[r²SCAN+rVV10] As2Se2S [C2/m]: crystal density = 4.76 g/cc, energy relative to the most stable decomposition products = 36 meV per atom, cohesive energy (E_coh) = 3.04 eV atom⁻¹
[r²SCAN+rVV10, for one domain at 0 K] orthorhombic GeS2 [Fdd2]: abs(d33) = 1.3 pC/N
[DFT (r2SCAN)] IrSb2 [P21/c]: hole effective mass in the heaviest direction = 0.88 m_e, energy separation to the next band at the valence band maximum = 0.85 eV, closest approach in energy of the top valence band to the next lower band around the VBM = 0.47 eV, absolute VBM offset between spin channels = 0.00 eV
[DFT (r2SCAN)] Ti8O13 [R-3]: r2SCAN high-frequency relative permittivity = 23.71
[DFT (r2SCAN)] Zr5MnSb2(110) surface [I4/mcm]: vacuum work function = 3.87 eV
[r²SCAN+rVV10] NdSiBr [P-3m1]: phonon mean-free-path at a normalised accumulated thermal conductivity of 0.5 at 300 K (Peierls–Boltzmann equation, r²SCAN) = 30.8 nm, 4-phonon to total scattering rate ratio for heat-carrying modes (phonon BTE, r2SCAN, 300 K) = 4.8 %
[DFT (r2SCAN)] Ba2CePtO6 [Fm-3m]: net magnetization = 0.00 Bohr magnetons per atom
[isotropic Eliashberg theory in r²SCAN] LiBa2In7 [P-4m2]: superconducting transition temperature from isotropic Eliashberg theory = 0.5 K
[a photodiode's simulation (drift-diffusion, with HSE06's gap and carriers and r²SCAN+rVV10's spectrum)] chalcopyrite-type CuPN2: product of 3 dB bandwidth and QE = 0.00 GHz
[DFT (r2SCAN)] CaPdIn2 [Cmcm]: r2SCAN plasma frequency = 4.87 eV, r2SCAN resistivity of a square wire of width 8 nm at 300 K = 25.5 μΩ·cm, r2SCAN electron-phonon resistivity at 77 K in the Ziman approximation = 3.14 μΩ·cm, Drude momentum relaxation time at T = 300 K calculated with r²SCAN = 13.1 fs, r2SCAN phonon-limited TCR at 300 K = 0.347 % per K, resistivity anisotropy ρ_max/ρ_min (r2SCAN) = 1.80
[isotropic Eliashberg theory in r²SCAN] ZnTi3N2 [P63/mmc]: superconducting transition temperature from isotropic Eliashberg theory = 0.3 K
[DFT (r2SCAN)] CaRuO4 [P-1]: crystal density = 4.45 g/cc, energy relative to the most stable decomposition products = 14 meV per atom, cohesive energy (E_coh) = 5.10 eV atom⁻¹
[strained cells' stresses (r²SCAN)] wurtzite-stannite Cu2CdGeS4: longitudinal elastic modulus (AMSET input) = 116 GPa
[hybrid DFT (HSE06)] BaCoTeO6 [P312]: theoretical energy band gap = 3.07 eV
[Boltzmann equation in r²SCAN, with Si's mass set to 72.6] TiSi2O6 [C2/c], temperature: 300, grain: 20, mass of: Si, mass: 72.6: direction-averaged κL (20 nm grains, 300 K, r²SCAN phonon BTE, one element's mass changed) = 4.15 W/m-K
[DFT (r2SCAN)] Ag2ZnGeSe2S2 [Pmn21]: E_form = -0.44 eV atom⁻¹